Simulation summary

- CsYCdSe3 (Cmcm), at 300 K: r²SCAN+rVV10 κ_lat (a axis) 2.1 W/m·K, phonon thermal conductivity along b 0.69 W/m·K, lattice part of the thermal conductivity along c 1.4 W/m·K